r2SCAN predicts that Sc2HfZnN (P4/mmm, No. 123) has an electrons per atom (filled shells, Sc 3d) of 1.9, a band centre from the Fermi level (filled shells, Sc 3d) of -2.02 eV, an electrons per atom (filled shells, Hf 5d) of 3.1, a band centre from the Fermi level (filled shells, Hf 5d) of -2.17 eV, an electrons per atom (filled shells, Zn 3d) of 9.9 and a band centre from the Fermi level (filled shells, Zn 3d) of -6.87 eV. r²SCAN+rVV10 gives C3H8N4O2 (P21/c, No. 14) an electrons per atom (filled shells, N 2p) of 3.2 and a band centre from the valence band top (filled shells, N 2p) of -4.90 eV. r²SCAN+U gives Li2FeO3 (C2/m, No. 12) an electrons per atom (filled shells, Fe 3d) of 5.6, a band centre from the valence band top (filled shells, Fe 3d) of -5.56 eV, an electrons per atom (filled shells, O 2p) of 5.1 and a band centre from the valence band top (filled shells, O 2p) of -2.66 eV. r2SCAN gives CaLaAg2 (P4/mmm) an electrons per atom (filled shells, La 5d) of 2.6, a band centre from the Fermi level (filled shells, La 5d) of -1.68 eV, an electrons per atom (filled shells, La 4f) of 0.1, a band centre from the Fermi level (filled shells, La 4f) of -1.67 eV, an electrons per atom (filled shells, Ag 4d) of 9.8 and a band centre from the Fermi level (filled shells, Ag 4d) of -5.06 eV. r²SCAN+rVV10 predicts that BaAg2GeTeSe3 (P1) has an electrons per atom (filled shells, Ge 4p) of 2.3, an electrons per atom (filled shells, Te 5s) of 1.8, a band centre from the valence band top (filled shells, Te 5s) of -11.71 eV, an electrons per atom (filled shells, Te 5p) of 4.7, a band centre from the valence band top (filled shells, Te 5p) of -3.18 eV and an electrons per atom (filled shells, Se 4p) of 4.8. r2SCAN gives Rb2TlHoF6 (I4/m, No. 87) an electrons per atom (filled shells, Ho 5d) of 1.1, a band centre from the valence band top (filled shells, Ho 5d) of -3.17 eV, an electrons per atom (filled shells, F 2p) of 5.7 and a band centre from the valence band top (filled shells, F 2p) of -2.58 eV. r2SCAN gives Ca3Ni7C2 (R-3m, No. 166) an electrons per atom (filled shells, Ni 3d) of 8.8, a band centre from the Fermi level (filled shells, Ni 3d) of -2.11 eV, an electrons per atom (filled shells, C 2p) of 3.6 and a band centre from the Fermi level (filled shells, C 2p) of -5.51 eV. r2SCAN predicts that Pd6Au5Sb (Immm) has an electrons per atom (filled shells, Pd 4d) of 9.4, a band centre from the Fermi level (filled shells, Pd 4d) of -2.61 eV, an electrons per atom (filled shells, Au 5d) of 9.7, a band centre from the Fermi level (filled shells, Au 5d) of -4.02 eV, an electrons per atom (filled shells, Sb 5s) of 1.6 and a band centre from the Fermi level (filled shells, Sb 5s) of -10.42 eV. r2SCAN predicts that La2Ag3InAl4 (P-4m2, No. 115) has an electrons per atom (filled shells, In 5s) of 1.0, a band centre from the Fermi level (filled shells, In 5s) of -6.34 eV, an electrons per atom (filled shells, In 5p) of 2.3, a band centre from the Fermi level (filled shells, In 5p) of -3.10 eV, an electrons per atom (filled shells, Al 3p) of 2.3 and a band centre from the Fermi level (filled shells, Al 3p) of -2.52 eV. r2SCAN gives LiBa2Fe2N3 (C2/c, No. 15) an electrons per atom (filled shells, Ba 5p) of 5.9, a band centre from the valence band top (filled shells, Ba 5p) of -13.40 eV, an electrons per atom (filled shells, Fe 3d) of 6.4, a band centre from the valence band top (filled shells, Fe 3d) of -3.15 eV, an electrons per atom (filled shells, N 2p) of 4.5 and a band centre from the valence band top (filled shells, N 2p) of -3.53 eV. r2SCAN predicts that NbVSn (I4mm, No. 107) has an electrons per atom (filled shells, Nb 4d) of 4.5, a band centre from the Fermi level (filled shells, Nb 4d) of -2.07 eV, an electrons per atom (filled shells, V 3d) of 3.9, a band centre from the Fermi level (filled shells, V 3d) of -1.55 eV, an electrons per atom (filled shells, Sn 5s) of 1.3 and a band centre from the Fermi level (filled shells, Sn 5s) of -8.40 eV. r2SCAN predicts that AgBiMoO5 (C2/c, No. 15) has an electrons per atom (filled shells, Ag 4d) of 9.9, a band centre from the valence band top (filled shells, Ag 4d) of -3.04 eV, an electrons per atom (filled shells, Bi 6s) of 1.8, a band centre from the valence band top (filled shells, Bi 6s) of -9.32 eV, an electrons per atom (filled shells, Bi 6p) of 1.2 and a band centre from the valence band top (filled shells, Bi 6p) of -5.37 eV. r²SCAN+rVV10 gives C10H8N6 (P21) an electrons per atom (filled shells, C 2p) of 2.7, a band centre from the valence band top (filled shells, C 2p) of -4.94 eV, an electrons per atom (filled shells, H 1s) of 0.7, a band centre from the valence band top (filled shells, H 1s) of -6.41 eV, an electrons per atom (filled shells, N 2p) of 3.3 and a band centre from the valence band top (filled shells, N 2p) of -4.65 eV. r2SCAN gives RaCaGdBiO6 (C2/c) an electrons per atom (filled shells, Bi 6p) of 1.1, a band centre from the valence band top (filled shells, Bi 6p) of -3.55 eV, an electrons per atom (filled shells, O 2p) of 5.1 and a band centre from the valence band top (filled shells, O 2p) of -1.42 eV. r²SCAN+rVV10 predicts that Ba2RhAuN (P4/mmm, No. 123) has an electrons per atom (filled shells, Ba 5p) of 6.0, a band centre from the Fermi level (filled shells, Ba 5p) of -13.70 eV, an electrons per atom (filled shells, Rh 4d) of 8.1, a band centre from the Fermi level (filled shells, Rh 4d) of -2.61 eV, an electrons per atom (filled shells, Au 5d) of 9.8 and a band centre from the Fermi level (filled shells, Au 5d) of -4.54 eV. r2SCAN gives Ba(BrO3)2·H2O (C2/c, No. 15) an electrons per atom (filled shells, O 2p) of 4.8 and a band centre from the valence band top (filled shells, O 2p) of -2.06 eV. r2SCAN predicts that Ba8PdPtAg2 (P2/m, No. 10) has an electrons per atom (filled shells, Ba 5p) of 6.0, a band centre from the Fermi level (filled shells, Ba 5p) of -14.56 eV, an electrons per atom (filled shells, Pd 4d) of 9.7, a band centre from the Fermi level (filled shells, Pd 4d) of -2.98 eV, an electrons per atom (filled shells, Pt 5d) of 9.5 and a band centre from the Fermi level (filled shells, Pt 5d) of -3.12 eV. r2SCAN gives RhSi3As2 (P1) an electrons per atom (filled shells, Rh 4d) of 8.3, a band centre from the valence band top (filled shells, Rh 4d) of -2.98 eV, an electrons per atom (filled shells, Si 3p) of 2.6, a band centre from the valence band top (filled shells, Si 3p) of -3.65 eV, an electrons per atom (filled shells, As 4s) of 1.5 and a band centre from the valence band top (filled shells, As 4s) of -11.06 eV. r2SCAN gives Cs2Pb(SeO3)2 (R-3m) an electrons per atom (filled shells, Se 4p) of 2.2, a band centre from the valence band top (filled shells, Se 4p) of -4.89 eV, an electrons per atom (filled shells, O 2p) of 4.9 and a band centre from the valence band top (filled shells, O 2p) of -2.66 eV. r2SCAN predicts that KSb3O5 (P21/c, No. 14) has an electrons per atom (filled shells, K 3p) of 6.0, a band centre from the valence band top (filled shells, K 3p) of -12.38 eV, an electrons per atom (filled shells, Sb 5s) of 1.5, a band centre from the valence band top (filled shells, Sb 5s) of -6.16 eV, an electrons per atom (filled shells, Sb 5p) of 1.6 and a band centre from the valence band top (filled shells, Sb 5p) of -3.36 eV. r²SCAN+rVV10 gives MnZrTe4 (P2/m, No. 10) an electrons per atom (filled shells, Mn 3d) of 5.5, a band centre from the Fermi level (filled shells, Mn 3d) of -3.41 eV, an electrons per atom (filled shells, Zr 4d) of 2.9, an electrons per atom (filled shells, Te 5s) of 1.9, a band centre from the Fermi level (filled shells, Te 5s) of -11.05 eV and an electrons per atom (filled shells, Te 5p) of 4.4. r2SCAN predicts that Gd3NiSi2 (Pnma) has an electrons per atom (filled shells, Gd 5d) of 2.1, a band centre from the Fermi level (filled shells, Gd 5d) of -1.98 eV, an electrons per atom (filled shells, Gd 4f) of 7.0, a band centre from the Fermi level (filled shells, Gd 4f) of -5.07 eV, an electrons per atom (filled shells, Ni 3d) of 8.8 and a band centre from the Fermi level (filled shells, Ni 3d) of -1.99 eV. r2SCAN gives BaCo2Ge2 (I4/mmm, No. 139) an electrons per atom (filled shells, Ba 5p) of 6.0, a band centre from the Fermi level (filled shells, Ba 5p) of -13.55 eV, an electrons per atom (filled shells, Co 3d) of 7.9, a band centre from the Fermi level (filled shells, Co 3d) of -2.04 eV, an electrons per atom (filled shells, Ge 4s) of 1.6 and a band centre from the Fermi level (filled shells, Ge 4s) of -8.72 eV. r²SCAN+rVV10 predicts that C5H9NO5Rh (P-1) has an electrons per atom (filled shells, C 2p) of 2.5, a band centre from the valence band top (filled shells, C 2p) of -6.87 eV, an electrons per atom (filled shells, O 2p) of 4.7 and a band centre from the valence band top (filled shells, O 2p) of -5.45 eV.